In-site-doped InP (F-43m) with 6.1×10²⁰ Y atoms per cm³ (3.12% of that sublattice), periodic array of neutral dopants, at the undoped r2SCAN+rVV10 lattice, no spin-orbit coupling; LAK on r2SCAN geometries (remark: not checked against measurements); scattering potential of the dopant for conduction electrons (product of cell volume and r.m.s. matrix element, wave vector change 0.93 Å⁻¹, 0.90 eV from the band edge) 80 eV Å³
single-layer AlInSe2Te with the α-In2Se3 structure, layer sequence Se–Al–Te–In–Se from the bottom, the polar form is the one with its fourfold metal below, uniform polarization reversal at fixed lattice; r2SCAN+rVV10 (remark: not checked against measurements); forward switching barrier from the polar form 43.79 meV per 5-atom cell; back-switching barrier from the reversed form 61.72 meV per 5-atom cell
SiC (silicon carbide) in #216, in biaxial tension in (100), equal strains in the plane, free along its normal; r2SCAN; interatomic distance of the most elongated Si-C neighbor pair at 0% applied biaxial strain 1.886 Å; interatomic distance of the most elongated Si-C neighbor pair at 0.8% applied biaxial strain 1.893 Å; interatomic distance of the most elongated Si-C neighbor pair at 2% applied biaxial strain 1.903 Å; interatomic distance of the most elongated Si-C neighbor pair at 4% applied biaxial strain 1.920 Å; interatomic distance of the most elongated Si-C neighbor pair at 6% applied biaxial strain 1.937 Å; interatomic distance of the most elongated Si-C neighbor pair at 8% applied biaxial strain 1.955 Å
amorphous Ga2O3, Ga atom (bonded to 4 O at 1.83 to 1.92 Å) (the higher in coupling of 2 such), defect-free, quenched sample 6; r2SCAN (remark: such values missed their lab check; a learned potential made the glass); C_Q(⁷¹Ga) 32.6 MHz; EFG asymmetry parameter η 0.09
amorphous Al2O3 bearing 7.2 OH groups per square nanometer, N atom (bonded to C and Ta; accepting an H bond from O) of intact adsorbed Ta(NtBu)(NEt2)3, coverage 0.45 per nm²; HSE06 ΔSCF on r2SCAN+rVV10 geometries (remark: its lab check passed, but had no case like this; one small patch, and a learned potential made the glass; the surface is metastable, as it has a lower form; at best metastable, as a reacted form is lower); N 1s core ionization energy (relative to the vacuum level of the surface with no adsorbate, calibrated using one experimental peak) 401.09 eV
reactant complex for gas-phase oxidative addition of PH3 to Rh(CH2CHCH2)(CO)2 to give RhH(CH2CHCH2)(PH2)(CO)2, singlet; PBE0-D3(BJ)//ωB97X-D3(BJ) (remark: not checked against measurements); H_rel (298 K, separated reactants as zero) -46.5 kJ/mol
pristine (111) facet of Ag, ordered monolayer of the sulfonic acid C10H5F17O3S (R-SO3H → RSO3* + ½ H2, R = 1H,1H,2H,2H-perfluorodecyl), 2.32 molecules per nm², 1 per cell; rev-vdW-DF2 (remark: this kind of calculation missed its lab check; such tilts were far too large); chain tilt angle from the surface normal 56 °
GeSe2 glass, reaction Ge-Se + HF → Ge-F + H-Se of one molecule with one Ge-Se bond, at one 2.38 Å bond picked as typical, with the attacked Ge bonded to 4 Se, and the leaving Se to 2 Ge at an angle of 80° to the bond; r2SCAN on r2SCAN+rVV10 geometries (remark: the same calculation in r2SCAN+rVV10 missed its lab check on reaction energies; a learned potential made the glass); ΔE_rxn (vs. free molecule + empty glass, negative = favourable) 0.43 eV
β-silicon nitride, Pd_Si defect, charge +1, spin 1/2, about Cs symmetry, nucleus: N with 3 Si at 1.71 to 1.73 Å, 4.39 Å from the atom with the most spin; DD-PBE0 on HSE06 geometries; a_iso(¹⁴N) 4.57 MHz; nitrogen-14 anisotropic hyperfine parameter (A∥ − a)/2 1.81 MHz; ¹⁴N quadrupole coupling constant e²qQ/h -2.01 MHz; Voronoi spin population of the atom 0.032 electrons
NbOI2-structured monolayer NbOCl2, at -1% biaxial strain, uniform polarization reversal at fixed lattice; HSE06 on r2SCAN+rVV10 geometries (remark: not checked against measurements; not at this method's own saddle); polarization switching barrier 16.11 meV per 8-atom cell
sphalerite zinc selenide, Cl_Se defect, charge +1, atom: Se with 4 Zn at 2.41 to 2.48 Å, 4.0 Å from the defect; HSE06 ΔSCF on r2SCAN geometries (remark: such values missed their lab check, which had only other elements); Se 3d core-electron binding energy shift (ΔCEBE) relative to the pristine lattice 0.41 eV
La2Si2O7 glass, reaction La-O + H2S → La-SH + H-O of one molecule with one La-O bond, at one 2.43 Å bond picked as typical, with the attacked La bonded to 6 O, and the leaving O to 1 Si and 2 La at angles of 116° and 136° to the bond; r2SCAN+rVV10 (remark: a learned potential made the glass); calculated Γ-point band gap of the cell before the molecule is introduced 4.90 eV; calculated HOMO–LUMO gap of the reactant-complex cell at Γ 4.78 eV
amorphous 1:2:1 indium-gallium-zinc oxide, Ga atom (bonded to 4 O at 1.82 to 1.91 Å), defect-free, quenched sample 8; HSE06 on r2SCAN geometries (remark: such values missed their lab check; a learned potential made the glass; the sign means little, as η is near 1); C_Q(⁷¹Ga) -10.2 MHz
polar o-phase (Pca21) Hf0.5Zr0.5O2 (011) film with 8 layers of metal ions and vacuum on both sides, polar axis c, Hf and Zr in alternate planes, at -3% biaxial strain, with 1 × (OH⁻ added on the positive face and H⁺ added on the negative face) per 35 Å² cell; HSE06 on r2SCAN+rVV10 geometries (remark: not checked against measurements; the bare film is only metastable; it may have no barrier to the lower form; only metastable); adsorption energy ΔE_ads of H2O on the bare slab, normalized per pair of surface charges added (negative if stabilizing) -4.065 eV
the gas-phase ligand exchange ZrCl4 + SiF4 → ZrCl3F + SiClF3; transition-state theory with Eckart tunneling on CCSD(T)//ωB97X-D3(BJ) (remark: not checked against measurements; part of the path wasn't followed, so the barrier may be higher; its basis overbinds saddles with such heavy atoms, so the barrier is probably too low); log10(k∞/cm³ molecule⁻¹ s⁻¹) at 100 °C -25.1; log10(k∞/cm³ molecule⁻¹ s⁻¹) at 200 °C -22.7; log10(k∞/cm³ molecule⁻¹ s⁻¹) at 300 °C -21.1; log10(k∞/cm³ molecule⁻¹ s⁻¹) at 400 °C -20.0
dissociation of adsorbed Cu(CH3C(O)CHC(CH2)O) into adsorbed Cu and adsorbed CH3C(O)CHC(CH2)O on the Al/Cu-terminated (001) surface of η2-CuAl, indexed with b < c < a; rev-vdW-DF2 (remark: this method puts whole depositions too far uphill); reaction energy at infinite separation of the adsorbed species -0.10 eV
α-cristobalite SiO2(101) surface with 4.9 single silanol groups per nm², band of the rock of CH3 bonded to C (mixed with the C-C stretch of CH3 bonded to C; the 3rd highest in wavenumber of 3 such; one mode per cell) at the reacting site after the step O-H* + SiMe3(NEt2) → O-SiMe2(NEt2)* + CH4, 1.6 nm² cell; r2SCAN+rVV10 (remark: the product may have lower forms); portion of the band attributable to the stated motion 48 %
BN (boron nitride) in #216, H_i-Be_B associate, charge 0, Cs symmetry, local vibrational mode: the 2nd highest of 2, a bend or wag of H across its bond to N; r2SCAN; harmonic frequency shift on replacing the defect's hydrogen with deuterium -397.8 cm⁻¹; H/D wavenumber ratio in the harmonic approximation on deuteration of the defect 1.297; harmonic ¹⁴N → ¹⁵N isotope shift for an N atom 1.02 Å from the defect H atom -3.4 cm⁻¹
post-reaction complex of the ligand exchange MoO2(C2H5)Cl + Zn(C2H5)2 → MoO2(C2H5)2 + Zn(C2H5)Cl in the gas phase, singlet; ωB97X-V; length of the Mo–Cl bond that is cleaved in the reaction 2.82 Å; Mo-Cl Mayer bond order (bond broken by the reaction) 0.41; length of the Zn–C bond that is cleaved in the reaction 4.18 Å; Zn-C Mayer bond order (bond broken by the reaction) 0.00; Mo-C bond distance (bond that forms during the reaction) 2.10 Å; molybdenum-carbon bond order from Mayer analysis for the bond that the reaction forms 1.04
the gas-phase dissociation BH(iPr)2 → B(iPr)2 + H; r2SCAN-D4//ωB97X-D3(BJ) (remark: not checked against measurements); bond cleavage energy at 0 K 4.21 eV
hydroxylated monoclinic HfO2(-111) surface (2.3 terminal OH/nm², 2.3 bridging OH/nm²), C atom (bonded to 3 H and C; one of 4 alike) of intact adsorbed SiH2(NEt2)2, coverage 0.57 per nm²; r2SCAN+rVV10; carbon–hydrogen bond length 1.09 Å; d(C–C) 1.52 Å; height along the surface normal, measured from the adsorbate-free slab's topmost heavy atom 1.6 Å
silicon-I, Fe_i-Ga_Si associate, in its lowest form at each charge; r2SCAN; (0/+) thermodynamic transition level above the valence band edge 0.03 eV; pressure coefficient of ε(+1/0) − EV -10 meV/GPa; pressure coefficient of the (+1/0) transition level relative to the conduction band, as depth below the CBM -7 meV/GPa
wurtzite GaN in P63mc, Sc on Ga's site next to interstitial N, charge +1, spin 1, about Cs symmetry, nucleus: N with 1 N at 1.26 Å, 2 Ga at 1.98 Å and 1 Sc at 2.59 Å, part of the defect, 1.26 Å from the atom with the most spin; HSE06; ¹⁴N HFC principal value Aii (lowest in magnitude) -9.11 MHz; ¹⁴N principal hyperfine coupling constant (middle by magnitude) 11.0 MHz; largest-magnitude principal component of the nitrogen-14 hyperfine interaction 31.7 MHz; core contribution to A_iso(¹⁴N) -19.7 MHz
SiH3N(CH3)2 adsorbed on Si-terminated MnP-type RhSi(011) (axes b < a < c) precovered with 10.1 F per nm², 1.58 nm² cell; r2SCAN+rVV10//rev-vdW-DF2 (remark: the same calculation in rev-vdW-DF2 missed its lab check on clean surfaces; the surface itself rearranges; the layer rearranges into a lower form than its reference; it may split as it lands; the layer has a lower arrangement that the search missed; may include a further rebuilding of the surface); adsorption energy ΔE_ads (exothermic negative) -1.02 eV
zinc-blende SiGe, F_i-Sb_Si associate, an ordered alloy, charge 0, Cs symmetry, local vibrational mode: the 3rd highest of 5 found about its light atoms, in a phonon gap; RPBE at r2SCAN's lattice (remark: its lab check passed, but had no case like this; the defect has a further local mode, which wasn't calculated); harmonic wavenumber for a supercell of 64 lattice sites with single-k-point sampling 270 cm⁻¹
the reaction SiF2N(CH3)2* → N(CH3)2* + SiF2* on Si-terminated HfSi(210) (axes b < c < a); harmonic transition-state theory on RPBE//rev-vdW-DF2; base-10 logarithm of the forward reaction rate constant in s⁻¹ at 200 °C 8.1; base-10 logarithm of the forward reaction rate constant in s⁻¹ at 300 °C 9.2; base-10 logarithm of the forward reaction rate constant in s⁻¹ at 400 °C 9.9; common logarithm of the rate constant of the back reaction in s⁻¹ per site, at 300 °C and unit coverages 10.6
In2O3 in the amorphous phase, O atom (bonded to 3 In at 2.12 to 2.23 Å), defect-free, quenched sample 7; r2SCAN (remark: such values missed their lab check; a learned potential made the glass); ¹⁷O C_Q 2.79 MHz; EFG asymmetry parameter η 0.64
zincite (zinc oxide), Sn_Zn-Mg_Zn associate, charge +1, spin 1/2, about Cs symmetry, nucleus: Zn with 4 O at 1.94 to 2.04 Å, 3.31 Å from the atom with the most spin, mean of 2 alike; r2SCAN on HSE06 geometries (remark: probably depends on the cell's size; the isotropic part lacks core polarization); isotropic part of the zinc-67 hyperfine coupling 17.9 MHz; ⁶⁷Zn dipolar hyperfine coupling T (A∥ = a_iso + 2T) 0.20 MHz
zinc blende GaN with Be on 12.5% of the cation sites and Si on 12.5% of the cation sites, stress-free, one quasi-random Ga36Be6Si6N48 cell; r2SCAN+rVV10; N effective coordination number 3.8; average bond distance of N to its bonded neighbors 1.885 Å
amorphous oxide of In and Ga in the atomic ratio 1:1, O atom (bonded to 2 In and 1 Ga; 3.53 Å from the defect) at interstitial H (charge -1; as H on metal; nearest metals In at 1.8 Å, In at 2.0 Å, Ga at 3.1 Å, Ga at 3.5 Å and Ga at 3.7 Å); r2SCAN (remark: not checked against measurements; a learned potential made the glass; usually not the lowest form at this charge; without the cell's charged background, about 0.2 eV higher per unit of positive charge; with the core hole its sign may differ); O 1s BE shift (initial state only) vs. mean O BE of the defect-free film 0.34 eV; initial-state O 1s core-level binding energy shift relative to the same atom in the defect-free structure 0.08 eV
amorphous In-Ga oxide (In:Ga = 1:5), Ga atom (bonded to 4 O at 1.81 to 1.98 Å), defect-free, quenched sample 3; HSE06 on r2SCAN geometries (remark: such values missed their lab check; a learned potential made the glass); C_Q(⁷¹Ga) -25.4 MHz
clean NiSi(010) surface (indexed in Pnma with b as the shortest axis), I atom (bonded to Hf, and to Ni of the surface; one of 2 alike) of intact adsorbed HfI4, coverage 0.89 per nm²; r2SCAN ΔSCF on r2SCAN+rVV10 geometries (remark: its lab check passed, but had no case like this; the thin slab distorts; the surface is metastable, as it has a lower form; partly dissociated, with a bond stretched by over 18%; at best metastable, as a reacted form is lower); EB(I 3d5/2) (EF = 0, calibrated to one experimental line) 619.29 eV